Calculated properties

RuB2 [Pmmn]; r2SCAN; mean Bader charge on ruthenium atoms 0.17 e; mean Bader charge on boron atoms -0.08 e
C15H11NO2 [P-1]; HSE06; computed Eg 3.51 eV
Zr4MnBi2 [I4/mcm]; r2SCAN; distance between nearest manganese atoms 2.68 Å; Zr–Mn nearest-neighbor distance 2.75 Å; Zr–Bi nearest-neighbor distance 3.07 Å
CuSb [P6_3/mmc]; r2SCAN; mean Bader charge on copper atoms -0.04 e; mean Bader charge on antimony atoms 0.04 e
BiCl [C2/m]; r²SCAN+rVV10; energy above the hull (EAH) 40 meV per atom; cohesive energy (E_coh) 2.71 eV per atom; ρ 6.51 g/cm3; heat of formation with spin-orbit effects included -0.743 eV per atom; vs expt.: BiCl (phase not stated): formation enthalpy -31.2 kcal/mol (single crystal, 298 K)
Ca2LaCu9 [R-3m]; r2SCAN; density of states at the Fermi level 0.51 per eV per atom
BaY4In5 [P4/mmm]; r2SCAN; density of states at the Fermi level 0.58 per eV per atom
Y4ScIn3 [R-3m]; r2SCAN; volume 27.2 Å³/atom
Y5TaRu6 [Immm]; r2SCAN; Y 4d PDOS at EF (states/eV/Y atom) 0.33; Ta 5d PDOS at EF (states/eV/Ta atom) 0.45; Ru 4d PDOS at EF (states/eV/Ru atom) 0.42
La4Cu3Sb8 [P-4m2]; r²SCAN+rVV10; wavelength at the reflectance minimum 690 nm; reflectance at the dip 42 %
K2CeMnO4 [P2/m]; r²SCAN+U; conduction-band effective mass 27.00 m₀
Ra2GdAmO6 [Fm-3m]; HSE06; computed minimum vertical gap between the valence and conduction bands 3.29 eV